DFT results

With PBEsol, we obtain for In2CuAuTe4 in No. 121 a min. optical phonon freq. at Γ (imag. as negative) of 30.77 1/cm.

Calculations on YRbO2 in No. 194 with r²SCAN yield a min. optical phonon freq. at Γ (imag. as negative) of 51.53 1/cm, a mean κ_lat (T = 300 K) of 8.677 W/(m·K), a κ_lat ⊥ c at 300 K of 10.16 W/(m·K), a κL along the c axis at 300 K of 5.714 W/(m·K) and an average κL at 300 K (isotopically pure) of 8.768 W/(m·K).

Calculations on TaAu5 in C2/m (at 12 GPa) with r²SCAN yield a min. optical phonon freq. at Γ (imag. as negative) of 49.42 1/cm.

With PBEsol, we obtain for HfTa3CN3 in P3m1 a min. optical phonon freq. at Γ (imag. as negative) of 78.94 1/cm, a phonon-limited basal-plane resistivity at 300 K of 44.81 μΩ cm, a phonon-limited resistivity along the c axis at 300 K of 27.93 μΩ cm, an electron-phonon mass enhancement parameter λ of 0.661 and a mean free path of electrons at 300 K of 4.213 nm.

Calculations on RbBaF3 in R3c with HSE06 yield a min. optical phonon freq. at Γ (imag. as negative) of 70.91 1/cm.

With SevenNet-0 (machine-learned potential), we obtain for TiNbCr4 in F-43m a min. optical phonon freq. at Γ (imag. as negative) of 131.6 1/cm.

With r²SCAN, we obtain for marcasite-type RuSb2 in No. 58 a min. optical phonon freq. at Γ (imag. as negative) of 93.52 1/cm.

With r²SCAN, we obtain for PbCd2Se2S2 in No. 42 a min. optical phonon freq. at Γ (imag. as negative) of 53.24 1/cm.